DFT results

1. low-density amorphous InGaZnO4 (5.53 g/cm³), O atom (neighbours In at 2.07 Å (which has 4 O), In at 2.13 Å (5 O), In at 2.13 Å (5 O); 2.58 Å from the defect) at an O vacancy holding one H (charge 0; as H on metal; the missing O was bonded to 3 In and 1 Ga; nearest metals In at 1.9 Å, Zn at 2.1 Å, In at 2.3 Å, Ga at 3.0 Å and Ga at 3.5 Å): r²SCAN (remark: not checked against measurements; a learned potential made the glass; this form is never the stable one in HSE06) isotropic hyperfine interaction constant of the ¹⁷O nucleus -94.0 MHz, smallest-magnitude principal value of the ¹⁷O hyperfine tensor -83.0 MHz, ¹⁷O HFC tensor principal value of intermediate magnitude -84.0 MHz, principal value of A(¹⁷O) with the largest magnitude -115 MHz
2. wurtzite AlN with B on 25% of the cation sites, with the dopants filling adjacent basal planes in turn, stress-free, Al36B12N48 cell: r2SCAN+rVV10 (remark: not checked against measurements) unit-cell parameter a 3.091 Å, lattice constant c 4.723 Å
3. Ru(0001), with a full layer of H in fcc hollows, surface Ru atom (bonded to 2 H and 9 Ru; level with the adsorbate-free surface's top heavy atom; one of 2 alike) beside reacted NH2 (turned into NH3 (with H from the slab, on Ru)), coverage 0.99 per nm²: RPBE ΔSCF on r2SCAN+rVV10 geometries (remark: other products may be lower) BE(Ru 3d5/2) relative to the Fermi edge with single-line experimental calibration 279.73 eV, EB(Ru 3d5/2) − EB(substrate Ru 3d5/2) -0.27 eV
4. H-covered Si(001)-2×1, strained by −1.5% in its plane, reaction H* + H* → H2(g) (recombinative desorption; both atoms leave one Si atom) with both atoms from the first of two neighbouring top atoms that aren't dimerised (SiH-H and SiH-H), 2.29 nm² cell: ωB97M-V//r2SCAN+rVV10 with a CCSD(T) cluster correction (remark: r2SCAN+rVV10 missed its lab check on barriers; a higher saddle may lie on the way) forward reaction barrier, Ea,fwd 2.21 eV, reverse barrier from the adsorbed products 0.41 eV
5. EtOH adsorbed on amorphous SiO2 with 4.1 Si-CH3 per nm², undissociated, 0.69 molecules/nm²: CCSD(T)-corrected RPA+rSE//r2SCAN+rVV10 (remark: not checked against measurements; one small patch, and a learned potential made the glass) adsorption energy (negative if bound) -0.44 eV
6. ferroelectric orthorhombic HfO2, point defect Ta_{Hf}, most favourable atomic arrangement for each defect charge: HSE06 (remark: not checked against measurements) lowest principal elastic dipole moment at charge +1 and EF = Ev (positive sign: defect expands the lattice) -7.6 eV, intermediate principal double-force moment of the defect (elastic dipole, positive = expansive), charge +1, Fermi level at the top of the valence band -5.4 eV, most positive principal value of the elastic dipole tensor for charge state +1, Fermi level pinned at the VBM (positive for an expansive defect) -1.7 eV
7. α-Al2O3 [R-3c], point defect N_{O}, RTA at 300 K, 1×10²⁰ cm⁻³ defects in the +5 charge state, N displaced on relaxation into an interstitial–vacancy-like pair, without phonon–carrier scattering: HSE06 (partly with r2SCAN force constants) + T-matrix and Boltzmann transport (remark: the same calculation in r2SCAN missed its lab check on dopants that give free carriers; the defect's scattering is probably a little low) frequency below which phonons contribute 50% of κL 3.5 THz, mean free path below which phonons carry 50% of the heat 72 nm
8. TiAlN2 [I4_1/amd], Co hopping between interstitial positions, ordered alloy: r²SCAN Q_Bader(Co), lowest-energy state -0.46 e, m_Co, lowest-energy state 0.0 μB, ΔV_rel (ground state) 17.5 Å^3, d_min(Co-N) in the lowest-energy configuration 1.83 Å, d_min(Co-Al) in the lowest-energy configuration 2.07 Å, d_min(Co-Ti) in the lowest-energy configuration 2.25 Å
9. bare Mo(110), reaction MoOF4 → MoOF3* + F* at a full inhibitor layer of acetylacetone (enol) (bound by Hacac → C5H7O2* + ½ H2; 3.3 per nm²), 1.54 nm² cell, gas at 10 Pa: transition-state theory on rev-vdW-DF2//r2SCAN+rVV10 (remark: not checked against measurements; each molecule is taken to wait as the bound ion; from a constrained structure, not a true saddle; other bonds change too; the top may be a constrained point on the way into the layer; with estimated vibrations) decadic logarithm of the reverse reaction rate constant, k in s⁻¹, at 400 °C 3.7